DFT results

With HSE06 on r2SCAN+rVV10 geometries, we obtain for polar orthorhombic (Pca21) Hf0.5Zr0.5O2 with Y on 3.12% of the cation sites and F on 1.56% of the anion sites (stress-free, one quasi-random Zr16Hf15YO63F cell, uniform polarization reversal with the polar and spacer layers swapping roles) (remark: not checked against measurements; may be too low, as this method's own top may lie elsewhere; another path to the same state is lower) an energy barrier for polarization reversal of 53.7 meV per formula unit. Calculations on polar orthorhombic (Pca21) ZrO2 with La on 6.25% of the cation sites and compensating vacancies on 1.56% of the O sites ((111) film at -3% biaxial strain, one quasi-random Zr30La2O63 cell, uniform polarization reversal with oxygen crossing the cation planes, through Pbcm) with DFT (r2SCAN) (remark: not checked against measurements) yield an energy barrier for polarization reversal of 113.9 meV per formula unit, an E_reversed − E_initial (dopants fixed in place) of 17.1 meV per formula unit and a half of the polarisation reversal 2P_s along the c-axis of 65.0 μC/cm2. Calculations on wz-GaN:Ca,Sn with 8.33% Ca and 8.33% Sn as percentages of all cation sites (0 GPa, one Ga₄₀Ca₄Sn₄N₄₈ quasirandom supercell, lowest of the unconstrained ferroelectric switching paths found, 48 formula units) with r2SCAN+rVV10 (remark: not checked against measurements) yield an energy barrier for polarization reversal of 97.6 meV per formula unit. With DFT (PBEsol), we obtain for polar orthorhombic (Pca21) HfO₂ with Y on 6.25% of the cation sites and W on 3.12% of the cation sites (unstressed, one Hf₂₉Y₂WO₆₄ SQS, uniform polarization inversion, polar → tetragonal → reversed polar) (remark: not checked against measurements) an energy barrier for polarization reversal of 60.1 meV per formula unit, an E_reversed − E_initial (dopants fixed in place) of -5.8 meV per formula unit and a half of the polarisation reversal 2P_s along the c-axis of 53.3 μC/cm2.